Computed values

Crystal; Space group; Theory; Density [g/cm³]; Energy above competing phases [meV/atom]; Cohesive energy [eV/atom]; States at Fermi level [per eV per atom]
intermetallic LaCo4Al; #65; r2SCAN meta-GGA; 7.18; 71; 4.52; 0.52